DFT results

a-Ge$_{17}$Sb$_{35}$Se$_{48}$ | r2SCAN+rVV10 (remark: a learned potential made the glass) | mean Z*_Ge: 2.13 e | mean Z*_Sb: 1.77 e | mean Z*_Se: -2.07 e
a-Y$_{0.83}$Si$_{0.17}$O$_{1.585}$ | r2SCAN+rVV10 (remark: a learned potential made the glass) | mean Z*_O: -2.27 e | mean Z*_Si: 3.15 e | mean Z*_Y: 3.68 e
a-Ta$_{0.57}$Ti$_{0.43}$O$_{2.285}$ | r2SCAN+rVV10 (remark: a learned potential made the glass) | mean Z*_O: -2.59 e | mean Z*_Ta: 6.38 e | mean Z*_Ti: 5.15 e
a-Ta$_{0.56}$Nb$_{0.3}$Ge$_{0.14}$O$_{2.43}$ | r2SCAN+rVV10 (remark: a learned potential made the glass) | mean Z*_Ge: 4.01 e | mean Z*_Nb: 6.12 e | mean Z*_O: -2.46 e | mean Z*_Ta: 6.27 e
amorphous La60Al21Hf19 oxide | r2SCAN+rVV10 (remark: a learned potential made the glass) | mean Z*_Al: 2.71 e | mean Z*_Hf: 4.68 e | mean Z*_La: 4.08 e | mean Z*_O: -2.44 e
a-Si$_{0.51}$B$_{0.39}$P$_{0.1}$O$_{1.855}$ | r2SCAN+rVV10 (remark: a learned potential made the glass) | mean Z*_B: 2.26 e | mean Z*_O: -1.55 e | mean Z*_P: 3.49 e | mean Z*_Si: 3.28 e
a-Si$_{0.56}$Zr$_{0.23}$B$_{0.21}$O$_x$N$_y$ (N/(N+O) = 0.4) | r2SCAN+rVV10 (remark: a learned potential made the glass) | mean Z*_B: 2.11 e | mean Z*_N: -2.33 e | mean Z*_O: -1.99 e | mean Z*_Si: 3.37 e | mean Z*_Zr: 4.56 e
amorphous Si90C10 at 2.368 g/cm³ | r2SCAN+rVV10 (remark: a learned potential made the glass) | mean Z*_C: -3.23 e | mean Z*_Si: 0.36 e